DFT results

Compound & Symmetry & Case & Method & Work function [eV] \\
\hline
YPt$_{5}$Al$_{2}$ & I4/mmm, #139 & (1 0 1)-oriented surface, Pt termination above Al, Pt and Y & r2SCAN & 4.5 \\